{"formula": "Ti2MoGa", "sg": "P4/mmm", "xc": "HSE06", "D(E) averaged from about 0.2 eV below to about 0.2 eV above E_F [states/eV per atom]": 0.408, "average band velocity magnitude at E_F [10⁵ m/s]": 5.466}
{"formula": "MgCdZn₂Se₄", "sg": "P4̄2m", "xc": "DD-RSH-CAM+SOC", "computed minimum direct band gap [eV]": 2.758}